Within r2SCAN, Al<sub>5</sub>AsGa<sub>3</sub>Sb<sub>7</sub> in P1 is found to have a mean distance from As to its 4 nearest neighbours of 2.521 Å.

Within PBE, As<sub>2</sub>P<sub>2</sub>TlY<sub>3</sub>Zn in Cmm2 is found to have a mean distance from As to its 4 nearest neighbours of 2.756 Å.

Al<sub>2</sub>AsGa<sub>4</sub>P<sub>3</sub>Sb<sub>2</sub> in Cm was studied in PBE, where its mean distance from As to its 4 nearest neighbours equals 2.482 Å and its mean distance from Sb to its 4 nearest neighbours equals 2.635 Å.

Al<sub>3</sub>As<sub>3</sub>GaP in Pm was studied in r2SCAN, where its mean distance from As to its 4 nearest neighbours equals 2.451 Å.